[r2SCAN with semicore states] a-InGaZnO₄, Ga atom (bonded to 4 O at 1.83 to 1.86 Å) (the lower in coupling of 2 such), defect-free, melt-quenched sample 8 (remark: such values missed their lab check; a learned potential made the glass): ⁷¹Ga quadrupolar coupling constant C_Q = 12.4 MHz